DFT-r2SCAN run on gallium(III) nitride (space group P6_3mc, #186), periodically ordered alloy containing 1 In_Ga per 2 Ga lattice sites, wurtzite-type, uncharged GaInN2 cell with P3m1 symmetry, In ordered into full (0001) monolayers, shear plane (10-10), shear direction [-12-10], stress-free in all other components finished: shortest Ga–N bond length at peak stress among bonds present in the unstrained crystal = 1.92 angstrom, maximum Ga–N bond length at peak stress (bonds as defined in the unstrained crystal) = 2.13 angstrom, shortest In–N bond length at peak stress among bonds present in the unstrained crystal = 2.12 angstrom, maximum In–N bond length at peak stress (bonds as defined in the unstrained crystal) = 2.17 angstrom
PBE0-D3(BJ) run on gaseous [Ga(NEtMe)3]2 finished: minimum Ga-N distance from the central atom to a ligand = 1.850 angstrom, max. Ga-N bond length (central atom to ligand) = 2.045 angstrom, intrinsic atomic orbital (IAO) charge of the central Ga atom = 0.88 e, q_Bader(Ga), central atom = 1.71 e, spacing between the two central atoms = 2.888 angstrom